DFT results

cubic platinum (space group #225), substitutional Mg on the Pt site at the 1/2⟨110⟩ 60° dislocation, slip vector 1/2⟨110⟩ on (111), line sense along ⟨110⟩, one defect per 8.3 Å of dislocation length by PBEsol => nearest-neighbor distance of Mg at the dislocation core 2.67 Å, Löwdin charge on Mg at the dislocation core 1.15 e, distance of the lowest-energy site from the dislocation core centre 2.1 Å, excess Voronoi cell volume at its preferred segregation site in the solute-free core 7.7 %